Calculated properties

compound  space group  system  method  remark  result
cubic Ba2AlNbO6  Fm-3m  at 6 GPa  DFT-PBEsol  without LO-TO splitting  highest Γ-point phonon frequency 794 cm^-1
Sn5SSe3Te  R3m  -1.5% uniaxial strain along [0001]  DFT (r2SCAN)  -  average volume per atom 27.8 Å^3/atom